Simulation summary

1. monoclinic KTlS5 in Cm, monoclinic: r²SCAN E_f -0.47 eV per atom